Simulation summary

Within r2SCAN, AlGa2P3 (100) (space group No. 5) (film thickness 5.8 Å) is found to have an electron affinity of 4.9 eV.
Sn6GaBi (space group P4/mmm) was studied in r2SCAN, where its volume equals 27 Å³ per atom.
Al2CuNi (space group No. 225) was studied in r2SCAN, where its density of states within about 0.4 eV of the Fermi level equals 0.221 states/eV per atom.
A substitutional Bi impurity at the Te site (site 1 of 2) in InScTe2 (space group No. 160) (substitution level 1/14) was studied in PET-OMat-S (machine-learned potential), where its substitution energy equals 1.6 eV.
Within r2SCAN, AgCs2F4 (001) (space group No. 139) (film thickness 14.4 Å) is found to have a density of states within about 0.2 eV of the Fermi level of 0.460 states/eV per atom.
The (11-20) surface of Ta3TiC4 (space group R-3m) (7.8 Å film) was studied in r2SCAN+SOC, where its computed band gap equals 0.0 eV.
Within r2SCAN, CrO6OsTl (11-20) (space group No. 149) (film thickness 7.6 Å) is found to have a largest spin moment on one atom of 1.720 μB.
Within PBEsol, a substitutional Ga impurity at the Mn site in a sheet of CaCl4Mn (substitution level 1/6) is found to have an ionization potential of 5.6 eV.
A neutral Al-on-Co antisite defect (next to 8 Co and 4 Nb) in AlCo5NbTi (space group No. 123) (32-atom supercell, elemental reference states) was studied in r2SCAN, where its formation energy equals -1.0 eV.
Within r2SCAN+rVV10, O2Sr (010) (space group No. 15) (film thickness 3.8 Å) is found to have an electron affinity of 1.5 eV.
The (11-20) surface of Pt2NiAgAl6 (space group P3m1) (4.2 Å film) was studied in SOGGA (remark: doubtful), where its density of states within about 0.2 eV of the Fermi level equals 0.490 states/eV per atom.
Within HSE06+D3, a sheet of PbCdI4 (space group C2/m) (2 layers) is found to have a cleavage energy of 0.1 J/m².